First-principles data

r²SCAN+rVV10//rev-vdW-DF2 gives the decomposition step of surface-bound cyclic C(CHCH)CHCHCHCH to cyclic C(CHC)CHCHCHCH plus adsorbed H on Ru(0001) (remark: not checked against measurements) a reaction energy at infinite separation of the adsorbed species of -0.29 eV.

RPBE//rev-vdW-DF2 predicts that MoCl4* + SiH3* → MoCl3* + SiH3Cl* on Mo(110) (remark: this method puts whole depositions too far uphill) has a reaction energy at infinite separation of the adsorbed species of 0.76 eV.